DFT results

With PBEsol, we obtain for CoRuTi2Si2 in Pmn21, no. 31 a formation energy of -0.85 eV per atom. Calculations on Cu4Si in I4/m with PET-OMat-S (machine-learned potential) (remark: without LO-TO splitting) yield a highest zone-center phonon of 256 cm⁻¹.